Calculated properties

EAM (force field) predicts that Ti4Mo (R-3m) has a Voigt–Reuss–Hill shear modulus of 47.38 GPa, a Hill Young's modulus EH of 126.3 GPa, an elastic stiffness constant C11 of 219.8 GPa, an elastic stiffness constant C12 of 93.80 GPa, an elastic stiffness constant C13 of 67.93 GPa and an elastic stiffness constant C33 of 233.5 GPa.
HSE12s predicts that Co₃NiGe₃Si (R3) (-1.6% biaxial strain parallel to (10-10)) has a volume of 11 Å3/atom.
TASK gives Ag2Cr2SnS6 (C2/m) (C2/m order with 33% unlike pairs) a largest atomic spin magnetic moment of 3.374 μB.
PET-OMat-S (machine-learned potential) gives Co₆MnV (P-6m2) an incompressibility of 167 GPa.
BEEF-vdW gives IrAg₂I₆ (R-3) an E_form of -0.3 eV/atom.
SCAN predicts that SrRuTeO6 (P312) has a total magnetic moment per atom of 0.2 μB per atom.
PET-OMat-S (machine-learned potential) predicts that Ni₅PdFe₄Mn₂ (Pmm2) has a Voigt–Reuss–Hill shear modulus of 61.99 GPa, a Hill Young's modulus EH of 163.2 GPa, a Voigt-Reuss-Hill Poisson ratio ν_VRH of 0.316, an isotropic aggregate VP of 5.220 km s⁻¹, a transverse sound velocity vt of the polycrystalline aggregate of 2.708 km s⁻¹ and a θD from elastic constants of 394.1 K.
HSE06+D3(BJ) predicts that C₁₂H₈AgN₅O₃ (C2) has a CBM effective mass of 2.38 m_0.
DFT-PBEsol predicts that CuSr₂LiO₄ (P4/mmm) has an elastic stiffness constant C44 of 50.01 GPa, a Voigt-Reuss-Hill Poisson ratio ν_VRH of 0.264, an isotropic aggregate VP of 5.989 km s⁻¹, a transverse sound velocity vt of the polycrystalline aggregate of 3.392 km s⁻¹ and a θD from elastic constants of 478.1 K.
MS1 gives GaInHf₄N₂ (P-6m2) a mean density of states in a window of roughly ±0.2 eV centred on EF of 0.296 states/eV per atom.
AM05 predicts that Cs2HI (P4/mbm) (-0.5% biaxial strain in the (001) plane) has a calculated bandgap energy of 2.9 eV.
hybrid DFT (HSE06) predicts that TaHfS₂Se₂ (P-3m1) (remark: doubtful: it includes the strain energy of another functional's geometry) has an E_form of -1.3 eV/atom.